DFT results

| Crystal | Symmetry | Functional | G_VRH [GPa] | Young's modulus (Voigt–Reuss–Hill average) [GPa] | Highest phonon frequency at q = 0 for the cell used in the calculation [cm-1] | Formation energy referenced to the I4/mmm phases of VPt3 and VFe3 [meV per atom] | VRH Poisson's ratio | v_L (polycrystal) [km/s] |
|---|---|---|---|---|---|---|---|---|
| V2FePt5 | Cmmm | MACE-MPA-0 (machine-learned potential) | 121.2 | 312.1 | 218.9 | -70.55 | 0.288 | 5.019 |